AM05 gives tetragonal Pt6SiGe (I-42m) (remark: doubtful: it includes the strain energy of another functional's geometry) a Pt3Ge–Pt3Si mixing energy (I4/mcm endmembers as reference) of 3.226 meV atom⁻¹.